Calculated properties

Crystal; Symmetry; System; Theory; Median group velocity vg of the heat carriers in the direction of maximum thermal conductivity [km s⁻¹]; Median phonon scattering time for heat-carrying modes in the direction of best heat conduction [ps]
Mn1 Rb1 Sb1; P4/nmm, No. 129; T = 300 K; r²SCAN+rVV10; 1.3; 16